First-principles data

Ca1 H9 K3 Mg2 [P-3m1] was studied in hybrid DFT (HSE06), where its calculated energy band gap equals 4.33 eV.
Ni3 Sr3 Zn1 [Cmcm] was studied in DFT (r2SCAN), where its nearest-neighbour Ni–Ni distance equals 2.49 Å, its nearest-neighbour bond length d(Ni–Zn) equals 2.51 Å and its nearest-neighbour bond length d(Sr–Ni) equals 2.87 Å.
Cs1 Ga1 H4 [P4_2/nmc] was studied in DFT (r2SCAN), where its calculated direct band gap equals 5.07 eV.
Ir1 La2 Pt3 Si4 [P-4m2] was studied in DFT (r2SCAN), where its g(E_F) equals 0.55 per eV per atom.